Crystal	System	Theory	Remark	Result
amorphous Ga-Zn oxide (Ga:Zn = 2:1)	O atom (bonded to 2 Ga and 1 Zn at 1.80 to 2.01 Å), defect-free, quenched sample 6	DFT-r2SCAN	such values missed their lab check; a learned potential made the glass	electric quadrupole coupling constant C_Q of the O-17 nucleus 5.88 MHz; asymmetry parameter of the nuclear quadrupole interaction 0.54
amorphous In-Ga-Zn-O (In:Ga:Zn = 2:3:1)	O atom (bonded to 3 Ga; 2.85 Å from the defect) at an O vacancy (charge +2; the missing O was bonded to 1 In and 2 Ga; nearest metals Ga at 2.4 Å, In at 2.5 Å, Ga at 3.4 Å, In at 3.4 Å and Ga at 3.4 Å)	HSE06 on r2SCAN geometries	such values missed their lab check; a learned potential made the glass; includes a lasting rearrangement of the glass	electric quadrupole coupling constant C_Q of the O-17 nucleus 6.33 MHz
amorphous In-Ga-Zn oxide (In:Ga:Zn = 3:2:1)	O atom (bonded to 3 In; 2.91 Å from the defect) at an O vacancy holding one H (charge -1; as H on metal; the missing O was bonded to 2 In, 1 Ga and 1 Zn; nearest metals Ga at 1.9 Å, Zn at 2.1 Å, In at 2.2 Å, In at 2.4 Å and In at 3.6 Å)	DFT-r2SCAN	such values missed their lab check; a learned potential made the glass; it may ionize in a larger cell; metals trap two of the electrons, and in HSE06 such forms are almost never as stable as charge +1	electric quadrupole coupling constant C_Q of the O-17 nucleus 5.39 MHz; asymmetry parameter of the nuclear quadrupole interaction 0.56
amorphous In-Ga oxide (In:Ga = 2:1)	O atom (bonded to 2 In and 1 Ga; 3.28 Å from the defect) at an O vacancy (charge 0; the missing O was bonded to 1 In and 2 Ga; nearest metals In at 1.5 Å, Ga at 1.9 Å, In at 3.2 Å, Ga at 3.2 Å and Ga at 3.4 Å)	HSE06 on r2SCAN geometries	such values missed their lab check; a learned potential made the glass; includes a lasting rearrangement of the glass	electric quadrupole coupling constant C_Q of the O-17 nucleus 5.45 MHz
amorphous In-Ga oxide (In:Ga = 1:5)	O atom (bonded to 1 In and 2 Ga; 2.97 Å from the defect) at an O vacancy (charge 0; the missing O was bonded to 1 In and 2 Ga; nearest metals Ga at 1.4 Å, In at 2.0 Å, Ga at 2.7 Å, Ga at 2.9 Å and Ga at 3.3 Å)	LAK on r2SCAN geometries	such values missed their lab check; a learned potential made the glass; the sign means little, as η is near 1	electric quadrupole coupling constant C_Q of the O-17 nucleus -3.89 MHz
amorphous oxide of Ga and Zn in the atomic ratio 5:1	O atom (bonded to 3 Ga; 3.84 Å from the defect) at an O vacancy holding two H (charge +2; as one H on metal and a hydroxyl; the missing O was bonded to 3 Ga; nearest metals Ga at 1.9 Å, Ga at 2.0 Å, Ga at 2.1 Å, Zn at 3.0 Å and Ga at 3.1 Å)	HSE06 on r2SCAN geometries	such values missed their lab check; a learned potential made the glass	electric quadrupole coupling constant C_Q of the O-17 nucleus 3.60 MHz
amorphous oxide of In and Ga in the atomic ratio 1:1	O atom (bonded to 2 In and 1 Ga; 3.14 Å from the defect) at an O vacancy holding two H (charge 0; as two H on metals; the missing O was bonded to 3 In and 1 Ga; nearest metals In at 1.9 Å, In at 2.1 Å, Ga at 2.4 Å, In at 2.5 Å and In at 3.9 Å)	HSE06 on r2SCAN geometries	such values missed their lab check; a learned potential made the glass	electric quadrupole coupling constant C_Q of the O-17 nucleus 5.03 MHz
amorphous oxide of In and Zn in the atomic ratio 2:1	O atom (bonded to 3 In and 1 Zn at 2.01 to 2.30 Å), sample 4, generated by quenching, no defect introduced	HSE06 on r2SCAN geometries	such values missed their lab check; a learned potential made the glass	electric quadrupole coupling constant C_Q of the O-17 nucleus 3.20 MHz